DFT results

formula, symmetry, functional, remark, highest zone-center phonon frequency [cm-1]
monoclinic In3PS3, "Cm, monoclinic", PBEsol, without LO-TO splitting, 348